{"formula": "tungsten(IV) selenide", "case": "nanosheet", "xc": "MS2", "ionization potential [eV]": 5.3}
{"formula": "monoclinic N4 Si2 Sn1", "sg": "Pm, monoclinic", "case": "substitutional gallium impurity at the silicon site (Ga(Si)) (site 3 of 4), substituted fraction x = 1/8", "xc": "r2SCAN", "total spin moment ms of the cell [μ_B]": 1, "largest atomic spin magnetic moment [μ_B]": 0.114}
{"formula": "LaYPdCu", "sg": "F-43m", "case": "(110) surface, 10.0 Å film", "xc": "HSEsol+SOC", "calculated bandgap [eV]": 0.0}
{"formula": "C3 Hf4 N1", "case": "slab cut parallel to the (110) plane, ~11 Å thick ({100} of the parent cubic lattice), outermost C replaced by Si", "xc": "PBEsol", "work function Φ [eV]": 4.4}
{"formula": "cubic Cl6 Cs2 Mn1", "sg": "Fm-3m, cubic", "case": "neutral manganese interstitial (Mn(i)), 36-site supercell", "xc": "DSH", "remark": "doubtful", "calculated largest gap near EF [eV]": 3.155}
{"formula": "SrMgAg2Zn2", "sg": "P-3m1", "xc": "PBEsol", "DOS near EF (about ±0.2 eV) [states/eV per atom]": 0.409}
{"formula": "trigonal Be1 H1 Sb1 Sr1(11-20) surface", "sg": "P3m1, trigonal", "case": "thickness t = 12.6 Å", "xc": "HSE06", "ionization potential [eV]": 4.6}
{"formula": "triclinic Ag1 K2 Li1 S4 Ti1", "sg": "P1, triclinic", "xc": "r2SCAN", "calculated bandgap [eV]": 0.3}
{"formula": "orthorhombic K3 Nb1 O9 Ta2", "sg": "Cmmm, orthorhombic", "case": "substitutional tungsten impurity at the niobium site (W(Nb)), substituted fraction x = 1/4", "xc": "HLE16", "calculated largest gap near EF [eV]": 1.902, "calculated energy separation between the highest filled and lowest empty states [eV]": 0.000}
{"formula": "L12 Pd3Sn", "sg": "Pm-3m", "case": "W substituting for Sn, 1 in 8", "xc": "HSE06", "calculated energy separation between the highest filled and lowest empty states [eV]": 0.000}
{"formula": "BaPd2InAl", "sg": "P4/nmm", "xc": "PET-OMAD-S (machine-learned potential)", "remark": "without LO-TO splitting", "maximum zone-center phonon frequency (no LO-TO splitting) [cm^-1]": 263}
{"formula": "Tl2ZrBr6", "case": "(001) film, about 12 Å thick (on the ordered crystal's own axes), with I for the outermost Br", "xc": "N12-SX", "calculated Eg^dir [eV]": 3.413}
{"formula": "monoclinic Al4 Cu1 Pt1", "sg": "C2/m, monoclinic", "xc": "r2SCAN", "cell length a [Å]": 7.100, "b [Å]": 4.099, "cell parameter along the c axis [Å]": 13.78}
{"formula": "triclinic B2 Ba2 Ca1 S3 Se3", "sg": "P1, triclinic", "xc": "PET-OMAD-S (machine-learned potential)", "Voigt–Reuss–Hill shear modulus [GPa]": 16.48, "Hill-averaged Young's modulus [GPa]": 43.17, "largest normal-mode wavenumber at the simulation cell's Brillouin-zone center [cm^-1]": 846.9, "E_mix (ref. Ba2CaB2S6 and Ba2CaB2Se6, both C2/m) [meV per atom]": 3.470, "Poisson's ratio from the Hill-averaged bulk and shear moduli": 0.309, "polycrystalline longitudinal sound velocity [km s⁻¹]": 3.835}
{"formula": "Ti3IrRh2", "sg": "P4/mmm", "case": "Mg substituting for Ti (next to 4 Ir, 4 Rh and 4 Ti), 1 in 12", "xc": "PBEsol", "substitutional energy [eV]": 0.3}
{"formula": "orthorhombic Mg4 Sn3", "sg": "Immm, orthorhombic", "xc": "HSE06", "DOS near EF (about ±0.2 eV) [states/eV per atom]": 0.346}
{"formula": "monoclinic Mg3 S2 Se1(010) surface", "sg": "Cc, monoclinic", "case": "thickness t = 18.3 Å", "xc": "r2SCAN", "E_vac − E_CBM [eV]": 2.9}
{"formula": "Ag2 In5 Sr1", "case": "slab cut parallel to the (010) plane, thickness: approx. 12 Å, indexing: ordered cell, substitution: Ga for outermost In", "xc": "HSE03", "calculated bandgap [eV]": 0.0}
{"formula": "monoclinic Pt1 Se8 Sn2 Ta1", "sg": "Pm, monoclinic", "case": "nanosheet, number of layers: 2", "xc": "rVV10", "DOS near EF (about ±0.2 eV) [states/eV per atom]": 0.213}
{"formula": "AgCdAlTe3", "sg": "Cm", "case": "Co substituting for Al, 1 in 6", "xc": "SevenNet-l3i5 (machine-learned potential)", "substitutional energy [eV]": 1.9}
{"formula": "monoclinic In1 Sb1 Te4", "sg": "C2/m, monoclinic", "xc": "PET-OMAD-S (machine-learned potential)", "lowest optical-branch frequency at the BZ center (negative for an imaginary mode) [cm^-1]": 45.76}
{"formula": "orthorhombic C1 N1 Nb2(110) surface", "sg": "Cmc21, orthorhombic", "case": "thickness t = 4.1 Å", "xc": "HSE12s", "calculated bandgap [eV]": 0.0}
{"formula": "PdAuIn2", "case": "(110) film, about 12 Å thick", "xc": "PBEsol", "remark": "doubtful", "DOS near EF (about ±0.2 eV) [states/eV per atom]": 0.313}
{"formula": "monoclinic Cd4 Hg1 Mg1 S6", "sg": "Cm, monoclinic", "case": "neutral mercury-on-cadmium antisite (Hg(Cd)) (site 2 of 4), 36-site supercell", "xc": "AM05", "calculated largest gap near EF [eV]": 1.020, "calculated energy separation between the highest filled and lowest empty states [eV]": 1.020}